Simulation summary

Calculations on MnAu<sub>2</sub>I<sub>4</sub> in No. 121 with r2SCAN+U+rVV10 yield a nearest neighbours (Mn–I) of 2.73 Å and a nearest neighbours (Au–I) of 2.78 Å.

Calculations on Nb4W5Mo in P4/mmm with r2SCAN yield an interband ε2 (3 eV) of 20 and an interband ε2 (5 eV) of 24.